Formula & Space group & System & Functional & Remark & Result & expt. \\
\hline
Mg2TaN3 & C2/m & self-trapped hole & r²SCAN & no self-trapped carrier was found & stabilisation energy of the self-trapped state 0.00 eV & - \\
wurtzite aluminum nitride & P6₃mc & (Si_Al–Ga_Al) defect complex & r²SCAN & - & metastable charge-state transition level (0/-1) referenced to the VBM 4.66 eV & - \\
In₀.₃₆₉Al₀.₆₃₁P & F-43m & disordered solid solution & r2SCAN+rVV10 & - & energy of mixing 9.8 meV/atom; enthalpic interaction parameter 0.084 eV per shared site; volumetric mass density 3.39 g/cc; (V − V_Vegard)/V_Vegard -0.4 % & - \\
wurtzite zinc oxide & - & (Al_Zn–Ag_Zn) defect complex & r²SCAN & - & E(d = 4.56 Å) − E(nearest pair) for q = 0 (lowest found) 0.23 eV & - \\
8H-zinc sulphide (21-30) & - & top layer a half layer of Zn₂S₂, then Zn₃S₃, from the bulk band edges & r²SCAN & - & electron affinity χ 3.71 eV & ZnS (phase not stated): electron affinity = 3.82 eV (300 K) \\
orthorhombic silver chromium fluoride AgCrF₇ (0 1 0) & Pnma & top layer 2 F, then AgCrF₃ & r²SCAN & - & site-projected magnetic moment of the outermost Ag atoms 0.44 Bohr magnetons; site-projected magnetic moment of the outermost Cr atoms 0.85 Bohr magnetons & - \\
cubic titanium niobium nitride Ti₃NbN₄ (2 1 0) & Pm-3m & top layer TiN (out of TiNbN₂), then Ti₂N₂ & r²SCAN & - & work function φ 2.89 eV & - \\
InGaZnO4 & P2/m & Al on Zn's site next to Mg on Zn's site, an ordered alloy & PBE0 & - & binding energy (energy cost of separating the pair) for Al_Zn⁺¹ + Mg_Zn⁰ → (Al_Zn–Mg_Zn)⁺¹ 0.01 eV & - \\
monoclinic BaGe₂Br₆ & C2/m & - & HSE & - & theoretical 1L band gap 3.01 eV & - \\
cubic titanium pyrophosphate (1 0 0) & Pa-3 & top layer O, then P, from the bulk band edges & HSE & - & ionization potential (IP) 11.00 eV & - \\
Cu10Hg3Zn2Sn5S20 & C2 & (20-1) surface, ending in S over Zn, from the bulk band edges & HSE & - & ionization potential (IP) 6.02 eV & - \\
tetragonal yttrium cobalt silicide YCo₉Si₄ & I4/mcm & Co_Si + Si_Co antisite pair, charge: 0 & r²SCAN & - & site-exchange energy for two neighboring atoms 1.02 eV & - \\
CaBi2Ta2O9 & Cmc21 & Mn on Ta's site, in the growth that favours it most & r2SCAN with HSE06 band edges & further charges may be stable & energy of formation for net charge 0 with the electron chemical potential at the VBM 1.57 eV; energy of formation for net charge -1 with the electron chemical potential at the VBM 2.44 eV; energy of formation for net charge -2 with the electron chemical potential at the VBM 5.03 eV; energy of formation for net charge -3 with the electron chemical potential at the VBM 8.19 eV & - \\
GdTi0.75Sc0.25O3 & Pnma & random alloy & r2SCAN+U & - & mean nearest-neighbour Ti–O distance 2.05 Å; mean nearest-neighbour Sc–O distance 2.09 Å & - \\
triclinic C₂₈H₂₈Br₂Cd₂N₄O₁₀ (0 1 1) & P-1 & top layer H, then H and H, from the bulk band edges & r2SCAN+rVV10 & - & electron affinity χ 2.67 eV & - \\
V8N & P42/mnm & (210) surface, ending in V over 2 V (out of 3 V) and 2 V & r²SCAN & - & work function φ 3.97 eV & - \\
4H-tin disulfide & P6₃mc & - & r2SCAN+rVV10 & - & average volume per atom 23.1 A^3/atom & - \\
LaRh₀.₇₃₃Pt₀.₂₆₇ & Cmcm & disordered solid solution & r²SCAN & - & formation energy -0.91 eV atom⁻¹ & - \\
monoclinic Ge(SO₃)₂ & P2₁/c & N_O, lattice site 4e (0.28, 0.17, 0.97), growth environment where the defect forms most readily & r2SCAN with HSE06 band edges & - & energy of formation for net charge +1 with the electron chemical potential at the VBM 1.91 eV; energy of formation for net charge 0 with the electron chemical potential at the VBM 2.98 eV; energy of formation for net charge -1 with the electron chemical potential at the VBM 5.99 eV & - \\
Ag2ZnSnTe4 & I-4 & F on Te's site, in the growth that favours it most & r2SCAN+rVV10 with HSE06 band edges & - & defect formation energy at mid-gap 1.64 eV & - \\
half-Heusler ScNiBi & F-43m & Bi vacancy & r2SCAN with HSE06 band edges & - & charge-state transition level (0/-1) referenced to the VBM 0.10 eV; charge-state transition level (0/-1) under the CBM 0.16 eV & - \\
Sr2AgCuO4 & P4/mmm & (110) surface, ending in AgCuO2 over O and, on the other side, ending in O over 2 Sr & r²SCAN & - & γ_avg 1.10 J/m2; half the trace of the mean surface stress tensor (tensile positive) 2.0 N/m & - \\
4H-SiC & P63mc & B on C's site next to interstitial C & r²SCAN & B_C–C_i(+1) has rearranged away from the named sites & metastable charge-state transition level (+1/0) referenced to the VBM 2.45 eV & - \\
c-silicon & - & (Sb_Si–As_Si) defect complex & r²SCAN & - & E(d = 3.85 Å) − E(nearest pair) for q = +2 (lowest found) -0.22 eV; E(d = 4.52 Å) − E(nearest pair) for q = +2 (lowest found) -0.27 eV; E(d = 5.45 Å) − E(nearest pair) for q = +2 (lowest found) -0.31 eV & - \\